CuAu2NbTeSe3 (Cm, No. 8), temperature: 600, bands: hse06, carriers: electrons, doping: 19; AMSET without the carriers' screening of phonons (r²SCAN's bands fitted to HSE06's, with spin-orbit coupling); thermoelectric power from AMSET for 10¹⁹ electrons/cm³ at 600 K: -499 μV/K; n-type PF_max at 600 K calculated with AMSET: 22.1 μW/(cm K²); n-type PF_max at 600 K (AMSET, best axis): 39.1 μW/(cm K²); AMSET n-type PF_best/PF_worst at 600 K and the optimal doping for the best axis: 3.3; peak n-type ZT at 600 K with an assumed lattice thermal conductivity: 0.94
Sb2TeSe2 (Pnma), temperature: 600, bands: hse06, carriers: electrons, doping: 19; AMSET without the carriers' screening of phonons (r²SCAN's bands fitted to HSE06's, with spin-orbit coupling); thermoelectric power from AMSET for 10¹⁹ electrons/cm³ at 600 K: -395 μV/K; n-type PF_max at 600 K (AMSET, best axis): 22.9 μW/(cm K²); AMSET n-type PF_best/PF_worst at 600 K and the optimal doping for the best axis: 5.3; peak n-type ZT at 600 K with an assumed lattice thermal conductivity: 0.54
zinc-blende GaAs (F-43m); AMSET without the carriers' screening of phonons (r²SCAN's bands fitted to HSE06's, with spin-orbit coupling); thermoelectric power from AMSET for 10¹⁹ electrons/cm³ at 600 K: -109 μV/K; 1/τ_POP (electrons, pure crystal, 600 K): 10.8 per ps; polar optical phonon (POP) fraction of intrinsic electron scattering at 600 K: 88 %
Sr2HgSn (Fm-3m), temperature: 600, bands: hse06, carriers: electrons, doping: 19; AMSET without the carriers' screening of phonons (r²SCAN's bands fitted to HSE06's, with spin-orbit coupling); thermoelectric power from AMSET for 10¹⁹ electrons/cm³ at 600 K: -34 μV/K; n-type PF_max at 600 K calculated with AMSET: 174.9 μW/(cm K²); n-type PF_max at 600 K (AMSET, best axis): 174.9 μW/(cm K²); AMSET n-type PF_best/PF_worst at 600 K and the optimal doping for the best axis: 1.0; peak n-type ZT at 600 K with an assumed lattice thermal conductivity: 0.42
BiCd2SbI4 (R3m, No. 160), temperature: 600, bands: hse06, carriers: electrons, doping: 19; AMSET without the carriers' screening of phonons (r²SCAN's bands fitted to HSE06's, with spin-orbit coupling); thermoelectric power from AMSET for 10¹⁹ electrons/cm³ at 600 K: -409 μV/K; n-type PF_max at 600 K calculated with AMSET: 8.0 μW/(cm K²); n-type PF_max at 600 K (AMSET, best axis): 11.5 μW/(cm K²); AMSET n-type PF_best/PF_worst at 600 K and the optimal doping for the best axis: 11.9; peak n-type ZT at 600 K with an assumed lattice thermal conductivity: 0.39
In4Al4SnSiTe8 (P-4, No. 81), temperature: 600, bands: hse06, carriers: electrons, doping: 19; AMSET without the carriers' screening of phonons (r²SCAN's bands fitted to HSE06's, with spin-orbit coupling); thermoelectric power from AMSET for 10¹⁹ electrons/cm³ at 600 K: -207 μV/K; n-type PF_max at 600 K calculated with AMSET: 5.0 μW/(cm K²); n-type PF_max at 600 K (AMSET, best axis): 7.2 μW/(cm K²); AMSET n-type PF_best/PF_worst at 600 K and the optimal doping for the best axis: 2.6; peak n-type ZT at 600 K with an assumed lattice thermal conductivity: 0.25